{"formula": "single HfSe2 sheet on a polar monolayer In2Te3 substrate of the α-In2Se3 structure type", "case": "(2×2)/(√3×√3)R30° supercell, polar layer strained to match, polarization pointing away from HfSe2 on its octahedral side", "xc": "HSE06 on r2SCAN+rVV10 geometries", "remark": "not checked against measurements", "valence band offset (HfSe2's edge minus the polar layer's) [eV]": -0.086, "valence band edge of HfSe2 relative to the vacuum below the polar layer [eV]": -5.054, "conduction band offset (HfSe2's edge minus the polar layer's) [eV]": -0.154, "conduction band edge of HfSe2 relative to the vacuum below the polar layer [eV]": -3.784}